orthorhombic ScH2I (space group #54) was studied in an optimally tuned hybrid (PBE-based, with a spin-orbit correction), where its calculated excess of the least direct gap over the band gap, by the optimally tuned hybrid equals 0.04 eV. monoclinic RbCu2PaS4 (space group #12) was studied in an optimally tuned hybrid (PBE-based, with a spin-orbit correction), where its calculated excess of the least direct gap over the band gap, by the optimally tuned hybrid equals 0.24 eV. omeiite (OsAs2) (space group Pnnm) was studied in an optimally tuned hybrid (PBE-based, with a spin-orbit correction), where its calculated excess of the least direct gap over the band gap, by the optimally tuned hybrid equals 0.24 eV. orthorhombic CaY2HfSe6 (space group #43) was studied in an optimally tuned hybrid (PBE-based, with a spin-orbit correction), where its calculated excess of the least direct gap over the band gap, by the optimally tuned hybrid equals 0.00 eV.